DFT results

1. MgPbSSe (space group R3m): DFT (LDA) lowest Γ-point phonon frequency excluding acoustic modes (imaginary reported as negative) 81.19 1/cm
2. Rh3Pb2Te2 (space group R-3m): DFT-r2SCAN heat of formation -0.24 eV per atom
3. Tl2TeCl6 (space group Fm-3m), +2% uniaxial strain along [001]: DFT-PBEsol calculated minimum direct band gap 2.461 eV
4. low quartz (SiO2), -1.2% biaxial strain in the (0001) plane: Tersoff (force field) energy relative to the unstrained structure 1.360 meV atom⁻¹, average in-plane stress (σxx + σyy)/2 (tensile > 0) -1.314 GPa
5. cubic Cu2 Ru1 (space group #225): DFT-PBE (remark: doubtful) density of states within about 0.2 eV of the Fermi energy 0.618 states/eV per atom, spin polarization around the Fermi energy -44.24 %
6. monoclinic Ge2 S1 Se2 Sn2 Te1 (space group #6): DFT-r2SCAN calculated bandgap 0.72 eV
7. Se1 Sn1, freestanding sheet: DFT-PBE average in-plane Young's modulus of the sheet 28.03 N/m
8. orthorhombic Mo2 Ti1 (space group #69), +2% uniaxial strain along [010]: DFT-PBE a-axis length 3.139 Å, b-axis length 4.661 Å, lattice parameter c 13.16 Å, ρ 8.269 g/cc, mean nearest-neighbor separation 2.675 Å, shortest center-to-vertex distance in the Ti coordination polyhedron 2.720 Å
9. Ca3ScMnO6 (space group C2/c): PBE+U maximum spin magnetic moment on a single atom 3.760 Bohr magnetons
10. PbHgSe2 (space group P3m1): PET-MAD-S 1.6+D3(BJ) (machine-learned potential) atomic volume 34.0 A^3/atom
11. tetragonal Co1 Mn2 Ni12 Pd1 (space group #139): DFT-PBE net magnetization 0.99 μB per atom
12. PdAg2 (space group Immm), at 3 GPa: PET-OMAD-S (machine-learned potential) atomic volume 15.5 A^3/atom
13. BaSr2Ti3O9 (space group P-3m1): DFT-PBE heat of formation -3.12 eV per atom
14. InScO3 (space group P63/mmc): PW91 (remark: without LO-TO splitting) highest phonon wavenumber at q = 0 (without LO–TO splitting) 627 1/cm
15. TaNbP2 (space group P-6m2): DFT-PBEsol θD from the mean sound velocity 364.1 K
16. AlBN2 (space group P3m1): GW (G0W0 from PBE) calculated minimum direct band gap 6.489 eV